1. InGaF6 [R-3], (11-20) surface, 10.3 Å film: HSE06 E_surf 0.71 J/m²
2. Pt2Au3Ag2 [C2/m], (001) surface, 17.0 Å film: HSE03 (remark: doubtful: it includes the strain energy of another functional's geometry) E_surf 0.95 J/m²
3. NiPdCo2(11-20) slab [P-6m2, No. 187], 5.1 Å thick: SevenNet-0 (machine-learned potential) E_surf 2.00 J/m²
4. ZnAcPO(100) slab [P4/nmm, No. 129], 10.2 Å thick: r2SCAN+D3(BJ) (remark: doubtful: it includes the strain energy of another functional's geometry) E_surf 1.13 J/m²
5. TiFeSi [Pnma], (010) surface, 7.7 Å film: MACE-MPA-0 (machine-learned potential) E_surf 2.54 J/m²
6. In3Mg8(100) slab [C2/m, No. 12], 9.6 Å thick: GGA-PBEsol E_surf 0.80 J/m²
7. YLaSbO2(100) slab [I4mm, No. 107], 3.9 Å thick: GGA-PBEsol E_surf 0.85 J/m²
8. Al2NiIr2Ru3(110) slab [P4/mmm, No. 123], 9.6 Å thick: r2SCAN+rVV10 E_surf 3.05 J/m²
9. Mo4Ta5(101) slab [I4/mmm, No. 139], 12.1 Å thick: EAM (force field) E_surf 2.45 J/m²
10. CsO(110) slab [Cmce, No. 64], 10.6 Å thick: r²SCAN E_surf 0.24 J/m²
11. Zr2Ta2WC5 [C2/m], (100) surface, 18.4 Å film: GGA-PBEsol E_surf 3.51 J/m²
12. Al2AgPtTi2(11-20) slab [P-6m2, No. 187], 6.6 Å thick: EAM (force field) E_surf 1.16 J/m²
13. SnPd2Ca(100) slab [Pmmn, No. 59], 11.4 Å thick: HSE06 (remark: doubtful: it includes the strain energy of another functional's geometry) E_surf 1.00 J/m²
14. NpAsTe(100) slab [P4/nmm, No. 129], 8.1 Å thick: r²SCAN (remark: doubtful: the cell isn't fully relaxed) E_surf 0.55 J/m²
15. Mo2RhNi [Pmmm], (110) surface, 6.6 Å film: vdW-DF-cx (remark: doubtful: it includes the strain energy of another functional's geometry) E_surf 3.00 J/m²
16. NiPtTa4(101) slab [P4/mcc, No. 124], 5.9 Å thick: GGA-PBEsol E_surf 2.85 J/m²
17. MgSn2Sb2 [Cmc21], (010) surface, 8.6 Å film: GGA-PBEsol E_surf 0.37 J/m²
18. VHfGe(100) slab [P4/nmm, No. 129], 14.6 Å thick: r2SCAN+SOC (remark: doubtful: it includes the strain energy of another functional's geometry) E_surf 2.59 J/m²
19. AlCuPtMn(110) slab [F-43m, No. 216], 8.5 Å thick: vdW-DF-cx (remark: doubtful: it includes the strain energy of another functional's geometry) E_surf 1.93 J/m²
20. W2V(001) slab [I4/mmm, No. 139], 9.2 Å thick: r2SCAN+rVV10+SOC E_surf 4.87 J/m²
21. Sn3La6O2(101) slab [I4/mmm, No. 139], 4.8 Å thick: SevenNet-0 (machine-learned potential) E_surf 0.61 J/m²
22. ordered Hf0.5Zr1.5Pd(110) slab [P4mm, No. 99], 7.0 Å thick: MS-PBEl (remark: doubtful: it includes the strain energy of another functional's geometry) E_surf 1.82 J/m²
23. CdHg2Se2Te [Cmc21], (100) surface, 13.2 Å film: PET-OMat-S (machine-learned potential) E_surf 0.09 J/m²
24. MnRbP(100) slab [P4/nmm, No. 129], 13.4 Å thick: r²SCAN E_surf 0.46 J/m²
25. In2Pd(111) slab [Fm-3m, No. 225], 18.3 Å thick: MACE-MPA-0 (machine-learned potential) E_surf 0.61 J/m²
26. Al3La3Si(010) slab [Imm2, No. 44], 4.4 Å thick: GGA-PBEsol E_surf 1.17 J/m²
27. BiSn3Cu2Au2(11-20) slab [P3m1, No. 156], 10.7 Å thick: GGA-PBEsol E_surf 0.79 J/m²
28. ordered Hg0.4Zn0.6Te(010) slab [Cm, No. 8], 4.4 Å thick: GGA-PBEsol E_surf 0.21 J/m²
29. ScIrCoGa [F-43m], (110) surface, 8.6 Å film: GGA-PBEsol E_surf 1.91 J/m²
30. Ni2Co4Ir(11-20) slab [R3m, No. 160], 3.8 Å thick: GGA-PBEsol E_surf 2.78 J/m²
31. Co3Hf2Ge(10-10) slab [P63/mmc, No. 194], 12.9 Å thick: optPBE-vdW (remark: doubtful: it includes the strain energy of another functional's geometry) E_surf 2.48 J/m²
32. Pd2CaSb(001) slab [Pnma, No. 62], 9.1 Å thick: HSE06 (remark: doubtful: it includes the strain energy of another functional's geometry) E_surf 1.05 J/m²